## bare Rh(111), ordered monolayer of the alcohol C12H26O (R-OH → RO* + ½ H2, R = dodecyl), 5.36 molecules per nm², 1 per cell
rev-vdW-DF2 results
remark: this kind of calculation missed its lab check; such tilts were far too large
inclination of the molecular tails to the surface normal: 10 deg